Computed values

With r2SCAN+rVV10, we obtain for initially bare Si0.5Ge0.5(100), with buckled dimers (p(2×2)), after adsorbing 3.3 H per nm² (1.23 nm² cell) (remark: one random arrangement of the alloy) a mean net atomic charge (Bader) before modification, surface Si that gains 1 added H neighbours of 0.03 e, an average Bader charge on surface Si atoms with 1 added H, after surface modification of 0.85 e, a mean back-bond length before the modification step for surface silicon that takes up 1 added H (only bonds to germanium and silicon that remain intact) of 2.381 angstrom and a post-modification mean length of intact back-bonds to Ge and Si at surface Si sites with 1 added H of 2.400 angstrom.
Calculations on initially bare AlN(10-10), after adsorbing 8.6 Cl per nm² (0.93 nm² cell) with r2SCAN+rVV10 (remark: a rebuilt layer, which a real surface needn't reach) yield a mean net atomic charge (Bader) before modification, surface Al that gains 2 added Cl neighbours of 2.44 e, an average Bader charge on surface Al atoms with 2 added Cl, after surface modification of 2.49 e, a mean Al–N back-bond length before modification, for back bonds that stay intact, surface Al bonded to 2 of the added Cl of 1.833 angstrom and a mean bond distance from surface Al carrying 2 added Cl to its back-bonded N neighbours, intact bonds, after modification of 1.950 angstrom.
Calculations on C54-type TiSi<sub>2</sub>(001), clean and reconstructed, after O adsorption at 7.7 nm⁻² (1.57 nm² supercell) with r2SCAN+rVV10 (remark: a rebuilt layer, which a real surface needn't reach) yield a pre-modification mean Bader charge, lifted surface Si bonded to 4 added O of -0.59 e, a post-modification mean Bader charge, lifted surface Si bonded to 4 added O of 3.32 e, a d<sub>avg</sub> of uncleaved silicon–titanium back bonds before the surface is modified (surface Si subsequently raised and coordinated by 4 added O) of 2.548 angstrom and an average post-modification Si–Ti bond distance over the unbroken backbonds of lifted surface Si coordinated to 4 added O of 2.600 angstrom.
Calculations on the (10-10) surface of GaN, capped with one NH<sub>2</sub> per top-layer Ga and one H per top-layer N, in which 2.0 NH<sub>2</sub> per nm² have been replaced by Cl (0.99 nm² supercell) with r2SCAN+rVV10 yield a mean net atomic charge (Bader) before modification, surface Ga that gains 1 added Cl neighbours of 1.69 e, an average Bader charge on surface Ga atoms with 1 added Cl, after surface modification of 1.67 e, a mean Ga–N back-bond length before modification, for back bonds that stay intact, surface Ga bonded to 1 of the added Cl of 1.954 angstrom and a mean bond distance from surface Ga carrying 1 added Cl to its back-bonded N neighbours, intact bonds, after modification of 1.928 angstrom.
Calculations on HCl-adsorbed anatase TiO<sub>2</sub>(001) (10.9 HCl/nm², initially bare) (1.28 nm² supercell) with r2SCAN+rVV10 (remark: a rebuilt layer, which a real surface needn't reach; the starting surface has a lower form) yield a pre-modification mean Bader charge, lifted surface O bonded to 2 added H of -1.10 e, a post-modification mean Bader charge, lifted surface O bonded to 2 added H of -1.25 e, a d<sub>avg</sub> of uncleaved oxygen–titanium back bonds before the surface is modified (surface O subsequently raised and coordinated by 2 added H) of 1.968 angstrom and an average post-modification O–Ti bond distance over the unbroken backbonds of lifted surface O coordinated to 2 added H of 2.145 angstrom.
With r2SCAN+rVV10, we obtain for fluorinated h-La<sub>2</sub>O<sub>3</sub>(0001) with F, rearranged, in which 5.0 O/nm² have each become 2 F (1.20 nm² supercell) a mean net atomic charge (Bader) before modification, surface La that gains 1 added F neighbours of 2.19 e, an average Bader charge on surface La atoms with 1 added F, after surface modification of 2.21 e, a bond distance before modification, averaged over the intact back bonds to the F and O neighbors of surface La that goes on to bind 1 added F of 2.446 angstrom and a post-modification mean length of intact back-bonds to F and O at surface La sites with 1 added F of 2.438 angstrom.
With r2SCAN+rVV10, we obtain for initially bare GaAs(110), after adsorbing 6.7 HBr per nm² (1.35 nm² cell) (remark: a rebuilt layer, which a real surface needn't reach) a mean net atomic charge (Bader) before modification, surface As that gains 1 added H neighbours of -0.76 e, an average Bader charge on surface As atoms with 1 added H, after surface modification of -0.29 e, a mean As–Ga back-bond length before modification, for back bonds that stay intact, surface As bonded to 1 of the added H of 2.454 angstrom and a mean bond distance from surface As carrying 1 added H to its back-bonded Ga neighbours, intact bonds, after modification of 2.441 angstrom.
With r2SCAN+rVV10, we obtain for initially bare NiSi(010), in the setting Pnma, whose b is the shortest axis, after adsorbing 0.9 S per nm² (1.13 nm² cell) (remark: a rebuilt layer, which a real surface needn't reach; the starting surface has a lower form) a mean net atomic charge (Bader) before modification, surface Si that gains 1 added S neighbours of 0.30 e, an average Bader charge on surface Si atoms with 1 added S, after surface modification of 0.86 e, a mean Si–Ni back-bond length before modification, for back bonds that stay intact, surface Si bonded to 1 of the added S of 2.386 angstrom and a mean bond distance from surface Si carrying 1 added S to its back-bonded Ni neighbours, intact bonds, after modification of 2.319 angstrom.